{"formula": "ZnSnN2", "sg": "R3m", "case": "neutral N vacancy (next to 1 Sn and 3 Zn), 28-atom cell, from the pure elements", "xc": "RPBE", "remark": "doubtful: it includes the strain energy of another functional's geometry", "formation energy [eV]": 0.0}
{"formula": "α-CTa2", "sg": "P-3m1", "case": "neutral C vacancy, 27-atom cell, C-rich", "xc": "SevenNet-l3i5 (machine-learned potential)", "formation energy [eV]": 2.3}
{"formula": "MoAs2", "sg": "I4/mmm", "case": "neutral As vacancy, 27-atom cell, As-rich", "xc": "DFT (LDA)", "remark": "doubtful: it includes the strain energy of another functional's geometry", "formation energy [eV]": -1.4}
{"formula": "InGaBAs3", "sg": "No. 156", "case": "neutral point defect V_In, 24-atom supercell, referenced to the pure elements", "xc": "DFT-PBEsol", "formation energy [eV]": 1.3}
{"formula": "Ti3Mo3C2P4", "sg": "P-3m1", "case": "neutral Ti interstitial, 48-atom cell, from the pure elements", "xc": "DFT-r2SCAN", "formation energy [eV]": 3.3}
{"formula": "InGa2Al3N6", "sg": "No. 6", "case": "neutral point defect N_Al (site 3 of 3), 24-atom supercell, referenced to the pure elements", "xc": "DFT (LDA)", "remark": "doubtful: it includes the strain energy of another functional's geometry", "formation energy [eV]": 8.6}
{"formula": "GaAl2PAs2", "sg": "P3m1", "case": "neutral Ga vacancy, 24-atom cell, from the pure elements", "xc": "PBEsol+D3(BJ)", "remark": "doubtful: it includes the strain energy of another functional's geometry", "formation energy [eV]": 3.6}
{"formula": "SnCuPF", "sg": "No. 123", "case": "neutral point defect V_P, 32-atom supercell, referenced to the pure elements", "xc": "DFT-r2SCAN", "remark": "doubtful: it includes the strain energy of another functional's geometry", "formation energy [eV]": 1.3}